| crystal | symmetry | system | method | remark | result |
|---|---|---|---|---|---|
| Si | Fd-3m | recoiling Si atom, bonded to 4 Si, 144-atom cell at 0 K, kicked along [-0.6 1 -0.49], 18° from pointing at a bonded neighbour, on a line that passes 0.7 Å from the Si atom 2.2 Å ahead, one trajectory after a recoil of 14.3 eV | r²SCAN molecular dynamics | - | potential energy over the perfect crystal's (at 37.55 fs) 7.98 eV; potential energy over the perfect crystal's (at 55.81 fs) 10.19 eV |
| excess In atom in non-crystalline SiO2 | - | E_F = E_CBM − E_g/2 | r2SCAN | not checked against measurements; a learned potential made the glass | most stable charge state 1 e |
| SiO2(101) (α-cristobalite, 4.9 single silanols/nm²) | - | band of the Si-O stretch of O bonded to Hf and Si (mixed with the Hf-O stretch of O bonded to Hf and Si; motion of the slab's own bonds; one mode per cell) at the reacting site after the step O-Hf(C5H5)(NMe2)2* → O-HfH(C5H5)(NMe2)* + MeN=CH2 (earlier: HfCp(NMe2)3 binds at O-H and loses NMe2 as HNMe2), simulation cell of 1.6 nm² | PBEsol | the product may have lower forms | mean length of the stretching bonds 1.616 Å |
| scandium trialuminide | #221 | freestanding [110]-oriented nanowire, 0.95 nm in diameter,, 24-atom Al18Sc6 repeat unit | r2SCAN | - | mean change in bond length on relaxing from the ideal cut -1.0 %; largest distance between nuclei across the wire 8.4 Å |
| amorphous oxide with a metal composition of In:Ga:Zn = 4:2:3 | - | O atom (bonded to 3 In; 3.18 Å from the defect) at an O vacancy (charge 0; the missing O was bonded to 3 In and 1 Zn; nearest metals Zn at 1.8 Å, In at 2.1 Å, In at 2.6 Å, In at 2.7 Å and Ga at 3.1 Å) | LAK on r²SCAN geometries | such values missed their lab check; a learned potential made the glass | quadrupole coupling C_Q of ¹⁷O 4.83 MHz |
| amorphous oxide with a metal composition of In:Ga:Zn = 3:1:1 | - | O atom (neighbours Zn at 1.89 Å (which has 3 O), Zn at 1.97 Å (4 O), Zn at 2.04 Å (4 O), Zn at 2.12 Å (4 O); 3.14 Å from the defect) at an O vacancy (charge +2; the missing O was bonded to 1 In and 3 Zn; nearest metals Zn at 2.2 Å, Zn at 2.6 Å, In at 2.7 Å, Zn at 2.7 Å and Zn at 3.3 Å), broadened by 1 eV, energy scale aligned to the experimental peak of ZnO | r²SCAN with half a core hole | such values missed their lab check; a learned potential made the glass | onset of the O K-edge absorption (where the cross-section reaches 0.25 Mb) 532.00 eV; centroid of the O K-edge absorption (over 528 to 548 eV) 538.64 eV; peak energy of the O K-edge absorption (the only peak) 535.4 eV |
| amorphous form of Ga2O3 | - | metal with a share of the trapped electrons at interstitial H (charge -1; with two electrons trapped on metals) | r²SCAN ΔSCF | not checked against measurements; a learned potential made the glass; without the cell's charged background, about 0.2 eV higher per unit of positive charge; most sites include a lasting rearrangement of the glass; most sites are probably less stable than at charge +1 | core-level Ga 2p binding-energy shift (relative to its element's mean in the defect-free film, mean over 29 sites where that is Ga) -0.55 eV; core-level Ga 2p binding-energy shift (relative to its element's mean in the defect-free film, lowest of 29 sites where that is Ga) -1.20 eV; core-level Ga 2p binding-energy shift (relative to its element's mean in the defect-free film, highest of 29 sites where that is Ga) 0.09 eV; core-level Ga 2p binding-energy shift (relative to its element's mean in the defect-free film, mean over the 20 sites where it's bonded to 3 O) -0.57 eV; core-level Ga 2p binding-energy shift (relative to its element's mean in the defect-free film, mean over the 8 sites where it's bonded to 4 O) -0.57 eV |
| H-terminated 4H-SiC(000-1) (except at the reaction site) | - | reaction SiH2Cl* + H* → SiH2* + HCl(g) (elimination from an adsorbed fragment; the group's Cl leaves with the other site's H, and its Si atom bonds to that site) at two neighbouring top atoms (C-SiH2Cl and C-H), simulation cell of area 0.98 nm² | r²SCAN+rVV10 | - | zero-point correction to the activation barrier -0.11 eV; zero-point correction to the reaction energy (to the separated products) -0.16 eV |
| gaseous TiCl2I | - | name: dichloroiodotitanium | ωB97M-V without VV10//ωB97X-D3(BJ) | not checked against measurements | mean static electronic polarizability 14.7 Å³ |
| wz-AlN:Mg,Zr with 8.33% Mg and 8.33% Zr as percentages of all cation sites | - | (0001) growth plane, -3% biaxial strain, one quasi-random Al40Mg4Zr4N48 simulation cell, free of domain walls | r²SCAN+rVV10 | this method missed its lab check | piezoelectric constant d33,f of a clamped film (along its normal) 3.36 pm/V |
| Ir/HfN/Ir trilayer of fcc Ir(111) and rock-salt HfN(001), the HfN being 4 atomic planes thick | - | lowest layer named first, shared in-plane supercell holding 5:3:5 surface cells, peak strain 2.7%, angle between close-packed rows across the lower interface 14°, across the upper 14°, metal on both sides oriented alike | r²SCAN + Landauer transport | this method missed its lab check on sharp joins of pure metals; an idealized interface | specific resistance 25.8 fΩ m²; mean electron reflection probability 98.0 %; Landauer conductance per area 0.03803 ×10¹⁵ S/m² |
| Cp adsorbed on Si-terminated CoSi2(111) precovered with 16.1 Si per nm² | - | A = 1.12 nm² | rev-vdW-DF2 | - | shortest bond from adsorbate C to surface Si 1.98 Å; longest C-C bond length within the adsorbate 1.57 Å |
| purple plague | #225 | cubic fluorite phase, [100] tensile loading, zero lateral and shear stresses | r2SCAN | - | strain energy (at 15% tensile strain) 85.7 meV/atom |
| (30-34)[1-210] symmetrical tilt boundary in hexagonal close-packed ruthenium | - | - | r2SCAN | this method missed its lab check | grain boundary energy 1.779 J/m²; excess volume per area 0.25 Å |
| MeSO3H adsorbed on bare Mo(110) | - | adsorbed as the whole molecule, 0.89 per square nanometre | r²SCAN+rVV10 | this method missed its lab check; at best metastable, as a reacted form is lower in r2SCAN+rVV10 | adsorption energy (negative if bound) -1.19 eV |
| hexagonal lanthanum oxide | - | F substituting for O (FO), charge 0, spin 1/2, on the O site with 6 La at a mean 2.73 Å, about C3v symmetry, nucleus: F with 6 La at 2.79 to 2.84 Å and 6 O at 3.08 to 3.11 Å, part of the defect, 5.04 Å from the atom with the most spin | PBEsol on HSE06 geometries | this charge is never the stable one; the defect's images may have set the spin's place | net spin on the atom (in its Voronoi cell) 0.018 electrons |
| surface reaction CH3CH(CH3)NCCH3_ads → CH3CH(CH3)NCCH2_ads + H_ads on NiAl(110), Al/Ni termination | - | - | r²SCAN+rVV10//rev-vdW-DF2 | the same calculation in rev-vdW-DF2 missed its lab check | activation barrier from the adsorbed reactant 1.04 eV |
| reaction SiHCl* → SiCl* + H* on Si-terminated ZrSi2(021) (axes c < a < b) | - | - | harmonic transition-state theory on r²SCAN+rVV10//rev-vdW-DF2 | the same calculation in rev-vdW-DF2 missed its lab check on barriers; the barrier may be too low, as DFT didn't follow the whole path | log10 of the forward rate constant in s⁻¹ (200 °C) 11.4; log10 of the forward rate constant in s⁻¹ (300 °C) 11.7; log10 of the forward rate constant in s⁻¹ (400 °C) 11.8; log10 of the backward rate constant in s⁻¹ (300 °C, per site at unit coverages) 5.8 |
| Al(CH3)3Cl(a) → Al(CH3)3(a) + Cl(a) on the Al-terminated (100) face of RuAl | - | - | r²SCAN+rVV10//rev-vdW-DF2 | this method puts whole depositions too far uphill; an adsorbate has partly split | reaction energy (each species adsorbed separately) -0.03 eV |
| isolated Cu adatom on Co(0001) whose top layer contains Sb at a fraction of 1/4 | - | - | RPBE | not checked against measurements; the added element's arrangement is assumed | hopping diffusion barrier in the easiest direction 0.301 eV; barrier for exchange with a surface atom 0.793 eV |
| Ge(111) with a full monolayer of H in on-top sites | - | band of the antisymmetric Hf-Cl stretch of Cl bonded to Hf (2 modes per cell) at the reacting site after the step Ge-H* + HfCl4 → Ge-HfCl3* + HCl, simulation cell of 1.2 nm² | rev-vdW-DF2 | the product may have lower forms | harmonic wavenumber (intensity-weighted mean) 387 cm-1 |
| MoSi2 | I4/mmm | Co on Si's site | RPBE | not checked against measurements | formation energy relative to that of Co's most stable site (extreme Mo-rich limit, where a native defect costs no energy) 0.00 eV; formation energy relative to that of Co's most stable site (extreme Si-rich limit, where a native defect costs no energy) 4.83 eV; formation energy relative to that of Co's most stable site (chemical potentials midway between their two extremes) 0.82 eV |
| Si2N2O | Cmc21 | F on O's site next to P on Si's site, charge -2, atom: F with 1 Si at 1.59 Å, part of the defect | r2SCAN | - | Bader charge of F (ground state) -0.85 e |
| Si vacancy with added H near the interface of SiO2 on the polar faces of 4H-SiC | - | 3.2 Å into the 4H-SiC from its (0001) silicon-face interface with SiO2 (interface 1) | TASK | one site in one model; a metastable level in HSE06; the defect moves or rebonds away from this site; a broken-symmetry spin state; the same calculation in HSE06 missed its lab check | transition level above valence band of 4H-SiC (+1/0) 0.39 eV |